Computed values

rVV10 run on ScBiSb2Se6 (space group Cm) finished: formation energy = -0.63 eV/atom
SevenNet-l3i5 (machine-learned potential) run on Mn₄Cr₃Ru (space group Pmmm) finished: formation energy = -0.01 eV/atom
LAK run on La2Pt4Al3Sn (space group P-4m2) (remark: doubtful: it includes the strain energy of another functional's geometry) finished: formation energy = -1.15 eV/atom
HSE06+D3(BJ) run on Hf3PtS8 (space group P2/m) (remark: doubtful: it includes the strain energy of another functional's geometry) finished: formation energy = -1.50 eV/atom